Simulation summary

Task: estimate the r2SCAN+rVV10 result for the (11-20) surface plane of hexagonal nickel carbide (Ni3C) in P6_322, #182 (11.3-Å-thick slab).
Answer: DOS within ~0.2 eV of EF 0.662 states/eV per atom

Task: estimate the HISS+SOC result for a (010) film of Nb5Ni (roughly 13 Å in thickness, a {110} face of the cubic parent, outermost niobium substituted with vanadium).
Answer: DOS within ~0.2 eV of EF 0.810 states/eV per atom

Task: estimate the HSE06 result for a (101) film of Ta3B2 (approximately 9 Å thick, with V on the outermost Ta sites).
Answer: DOS within ~0.2 eV of EF 0.322 states/eV per atom

Task: estimate the HSE06 result for a tetragonal CaIr4Si2(001) slab in P4_2/mnm, #136 (5.7-Å-thick slab).
Answer: DOS within ~0.2 eV of EF 0.623 states/eV per atom

Q: What does TASK give for tetragonal HfTaN in P4/nmm, #129?
A: The DOS within ~0.2 eV of EF is 0.395 states/eV per atom.

Task: estimate the v2-sregTM result for a hexagonal Ta2Ni3Al(10-10) slab in P6_3/mmc, #194 (12.6-Å-thick slab).
Answer: DOS within ~0.2 eV of EF 1.301 states/eV per atom

Task: estimate the BLYP result for a monoclinic La5Ir2Zn5(100) slab in C2/m, #12 (11.5-Å-thick slab).
Answer: DOS within ~0.2 eV of EF 0.860 states/eV per atom

Task: estimate the r²SCAN result for a tetragonal PtNi8(101) slab in I4/mmm, #139 (12.8-Å-thick slab).
Answer: DOS within ~0.2 eV of EF 1.166 states/eV per atom, spin polarization P close to the Fermi level -71.12 % and largest on-site spin moment 0.939 Bohr magnetons

Task: estimate the LDA result for a tetragonal AgCuTeO(100) slab in P4/nmm, #129 (5.6-Å-thick slab) (remark: doubtful).
Answer: DOS within ~0.2 eV of EF 0.692 states/eV per atom

Q: What does r²SCAN give for the (110) surface of TaAu4 in I4/mmm (4.1 Å film) (remark: doubtful)?
A: The DOS within ~0.2 eV of EF is 0.693 states/eV per atom.

Q: What does LDA give for a tetragonal Zr4AuGe(101) slab in P4/mcc, #124 (4.2-Å-thick slab)?
A: The DOS within ~0.2 eV of EF is 1.204 states/eV per atom.

Task: estimate the PBEsol result for a rhombohedral Ni2AgSn4(0001) slab in R-3m, #166 (8.8-Å-thick slab).
Answer: DOS within ~0.2 eV of EF 0.663 states/eV per atom

Q: What does LDA give for orthorhombic FeCo3Ge in Cmcm, #63?
A: The DOS within ~0.2 eV of EF is 0.888 states/eV per atom, the spin polarization P close to the Fermi level is -45.56 % and the largest on-site spin moment is 2.668 Bohr magnetons.

Q: What does r²SCAN give for a (110) film of Ca5ZnIn4 (approximately 8 Å thick, with Al on the outermost In sites)?
A: The DOS within ~0.2 eV of EF is 0.645 states/eV per atom.

Q: What does LDA give for a tetragonal TaRh2Ni(100) slab in I4/mmm, #139 (7.7-Å-thick slab)?
A: The DOS within ~0.2 eV of EF is 0.898 states/eV per atom.

Q: What does r²SCAN give for a rhombohedral LaRu2NiGa4(10-10) slab in R-3m, #166 (4.8-Å-thick slab)?
A: The DOS within ~0.2 eV of EF is 0.729 states/eV per atom.

Q: What does PBEsol give for tetragonal BaAu2GaSi in P4/nmm, #129?
A: The DOS within ~0.2 eV of EF is 0.449 states/eV per atom, the G_VRH is 35.20 GPa, the isotropic Young's modulus in the Voigt–Reuss–Hill (VRH) scheme is 92.87 GPa, the second-order elastic constant C11 is 138.9 GPa, the second-order elastic constant C12 is 48.65 GPa and the second-order elastic constant C13 is 67.55 GPa.

Q: What does HSE06 give for tetragonal RuIr3 in P4/mmm, #123?
A: The DOS within ~0.2 eV of EF is 0.717 states/eV per atom and the ⟨vF⟩ is 7.808 10⁵ m/s.

Task: estimate the r²SCAN result for an orthorhombic Ba2TaAs3(100) slab in Cmcm, #63 (19.2-Å-thick slab) (remark: doubtful).
Answer: DOS within ~0.2 eV of EF 0.293 states/eV per atom

Q: What does HSE06 give for an orthorhombic TiTaAl4(010) slab in Cmcm, #63 (18.2-Å-thick slab)?
A: The DOS within ~0.2 eV of EF is 0.334 states/eV per atom.

Q: What does r²SCAN give for an orthorhombic Au2Cu(100) slab in Pnma, #62 (8.3-Å-thick slab)?
A: The DOS within ~0.2 eV of EF is 0.304 states/eV per atom.

Task: estimate the PBEsol result for the (001) surface of CaLaSi2 in Cmcm (6.6 Å film).
Answer: DOS within ~0.2 eV of EF 0.409 states/eV per atom

Q: What does r²SCAN give for a tetragonal Sc4Zr5(110) slab in I4/mmm, #139 (20.2-Å-thick slab)?
A: The DOS within ~0.2 eV of EF is 1.386 states/eV per atom.

Task: estimate the PBEsol result for the (100) surface of PrMnGe in P4/nmm (4.0 Å film) (remark: doubtful).
Answer: DOS within ~0.2 eV of EF 3.073 states/eV per atom